Task: estimate the a calculation of the electrons' pair interaction (RPA screening on LDA's bands, with Morel-Anderson retardation) result for Sc3O2S2 (R-3m).
Answer: Coulomb repulsion μ* for phonons of 25 meV 0.16

Task: estimate the a calculation of the electrons' pair interaction (RPA screening on LDA's bands, with Morel-Anderson retardation) result for the Ba-Ca compound BaCa2 (Fd-3m).
Answer: Coulomb repulsion μ* for phonons of 25 meV 0.10

Task: estimate the a calculation of the electrons' pair interaction (RPA screening on LDA's bands, with Morel-Anderson retardation) result for HfRuP (P-62m).
Answer: Coulomb repulsion μ* for phonons of 25 meV 0.15

Task: estimate the a calculation of the electrons' pair interaction (RPA screening on LDA's bands, with Morel-Anderson retardation) result for the Ba-Pb-Bi compound Ba4PbBi5 (C2/m).
Answer: Coulomb repulsion μ* for phonons of 25 meV 0.11

Task: estimate the a calculation of the electrons' pair interaction (RPA screening on LDA's bands, with Morel-Anderson retardation) result for Cr2V2SiB6 (Cmmm).
Answer: Coulomb repulsion μ* for phonons of 25 meV 0.12

Q: What does a calculation of the electrons' pair interaction (RPA screening on LDA's bands, with Morel-Anderson retardation) give for Zr7N6H2 (R-3m)?
A: The Coulomb repulsion μ* for phonons of 25 meV is 0.09.

Q: What does a calculation of the electrons' pair interaction (RPA screening on LDA's bands, with Morel-Anderson retardation) give for the titanium nitride Ti8N7 (Fm-3m)?
A: The Coulomb repulsion μ* for phonons of 25 meV is 0.16.